Computed values

Formula	Space group	Case	Method	Remark	Result
Cu6Ge	R-3m, No. 166	-	HSE	doubtful: it includes the strain energy of another functional's geometry	E_f 0.00 eV/atom
NbCo2Pt	P4/mmm	on the lattice of VCo2Pt	GGA-PBEsol	-	elastic stiffness coefficient c12 322.8 GPa; elastic stiffness coefficient c13 280.0 GPa; elastic stiffness coefficient c33 534.1 GPa; elastic stiffness coefficient c44 231.8 GPa; max. atomic spin moment m_s 0.344 μ_B; Poisson's ratio (Voigt–Reuss–Hill average) 0.287
Fe10CoPd	C2/m, No. 12	+1% uniaxial deformation along [010]	r2SCAN+rVV10	-	magnetic moment 2.49 μB per atom
ordered Sn2.5Si0.5C2	Cm, No. 8	-	r²SCAN	-	volume 17.3 Å^3/atom
Ti4SnSiN2	P-6m2, No. 187	-	HSE	-	elastic stiffness coefficient c33 327.8 GPa; elastic stiffness coefficient c44 123.8 GPa; Poisson's ratio (Voigt–Reuss–Hill average) 0.287; speed of sound (longitudinal, polycrystalline) 7.236 km s⁻¹; S-wave velocity of the polycrystalline material 3.953 km s⁻¹; θ_D^el 557.4 K
La3Pd4Ag4	Immm, No. 71	-	GGA-PBEsol	-	frequency of the lowest Γ-point optical mode (negative values denote imaginary frequencies) 39.10 cm-1
Ca2MgHgP4	I-4m2, No. 119	-	HSE	-	calculated band gap 0.00 eV
Ni2GaS4	Fd-3m	-	MACE-MPA-0 (machine-learned potential)	-	speed of sound (longitudinal, polycrystalline) 5.516 km s⁻¹; S-wave velocity of the polycrystalline material 2.805 km s⁻¹; θ_D^el 364.1 K